HfP (space group R3m, #160) / r2SCAN meta-GGA / elastic constant C11: 247 GPa / elastic constant C12: 86.3 GPa / elastic constant C13: 108 GPa / elastic constant C33: 263 GPa / elastic constant C44: 118 GPa / elastic constant C14: -21.2 GPa
Mg2Ni2RhO6 (space group C2/m, #12) / r2SCAN+U / elastic constant C46: 13.3 GPa
InSn5 (space group P-1, #2) / r2SCAN meta-GGA / elastic constant C24: -15.3 GPa / elastic constant C25: 0.7 GPa / elastic constant C26: 1.0 GPa / elastic constant C34: -10.6 GPa / elastic constant C35: 1.3 GPa / elastic constant C36: 0.8 GPa
SrAu2Al3 (space group C2/m, #12) / r2SCAN meta-GGA / elastic constant C46: -0.5 GPa
Ni2Ge (space group P4/nmm, #129) / r2SCAN meta-GGA / elastic constant C11: 224 GPa / elastic constant C12: 161 GPa / elastic constant C13: 134 GPa / elastic constant C33: 328 GPa / elastic constant C44: 1.5 GPa / elastic constant C66: 78.6 GPa
Ca4Ag3F12 (space group Im-3, #204) / r2SCAN meta-GGA / elastic constant C11: 112 GPa / elastic constant C12: 49.4 GPa / elastic constant C44: 16.3 GPa
LaAgIn2 (space group Cmcm, #63) / r2SCAN meta-GGA / elastic constant C11: 107 GPa / elastic constant C12: 38.1 GPa / elastic constant C13: 57.9 GPa / elastic constant C22: 119 GPa / elastic constant C23: 31.2 GPa / elastic constant C33: 102 GPa
Li8GeO6 (space group P6_3cm, #185) / r2SCAN meta-GGA / elastic constant C11: 153 GPa / elastic constant C12: 46.7 GPa / elastic constant C13: 46.3 GPa / elastic constant C33: 147 GPa / elastic constant C44: 63.6 GPa
C10H12N6O2 (space group P2_1/c, #14) / r2SCAN+rVV10 / elastic constant C44: 13.8 GPa / elastic constant C55: 6.2 GPa / elastic constant C66: 3.0 GPa / elastic constant C15: -0.8 GPa / elastic constant C25: -3.0 GPa / elastic constant C35: 0.3 GPa
ordered Hg0.25Cd0.75Se (space group P-43m, #215) / r2SCAN+rVV10 / elastic constant C11: 63.8 GPa / elastic constant C12: 48.7 GPa / elastic constant C44: 21.0 GPa
Nb7P4 (space group C2/m, #12) / r2SCAN meta-GGA / elastic constant C46: 13.7 GPa
VMoF6 (space group R-3) / r2SCAN+U / elastic constant C15: -8.2 GPa